{"compound": "Cs3RbClI3", "space_group": "R-3m, rhombohedral", "system": "-2% isotropic strain within the (10-10) plane", "method": "DFT-PBEsol", "E_strain [meV/atom]": 2.974, "⟨σ∥⟩ (tension positive) [GPa]": -0.576}
{"compound": "Ag2AlBZrO6", "space_group": "R3m, rhombohedral", "system": "keeping the K2AlBZrO6 lattice", "method": "DFT-PBE", "remark": "without LO-TO splitting", "highest-frequency Γ mode without LO–TO splitting [1/cm]": 1091}